When ordered Ta-for-W substitution (1 per 16 W sites) in W in Im-3m (W15Ta cell in Pm-3m, no net charge, uniaxial-stress tension in [100], other stress components zero) is calculated with DFT (PBEsol), the true tensile stress σ at ε = 1% is 4.14 GPa, the true tensile stress σ at ε = 2.5% is 9.88 GPa, the true tensile stress σ at ε = 5% is 18.0 GPa, the true tensile stress σ at ε = 7.5% is 24.1 GPa, the true tensile stress σ at ε = 10% is 28.1 GPa and the true tensile stress σ at ε = 12.5% is 29.7 GPa.
When the reaction (EtCp)* → cyclo[C(CHCH3)CHCHCHCH]* + H* on Al-terminated Ni2Al3(10-11) is calculated with harmonic transition-state theory on rev-vdW-DF2 (remark: this method missed its lab check on barriers), the log10(k_f/s⁻¹) at 200 °C is 3.7, the log10(k_f/s⁻¹) at 300 °C is 5.3, the log10(k_f/s⁻¹) at 400 °C is 6.5 and the log10 of the site-normalized backward rate constant in s⁻¹ at unit coverages, 300 °C is 1.3.